Calculated properties

ZnCdSi2As4 (I-4) by M11-L → electron effective mass m* 0.11 mₑ
SO2 (Fm-3m) by LDA (remark: doubtful: it includes the strain energy of another functional's geometry) → formation energy 0.02 eV/atom